At the r²SCAN+D3(BJ) level, Fr2Zn2Te3 (C2/m) shows an energy of formation of -0.82 eV/atom.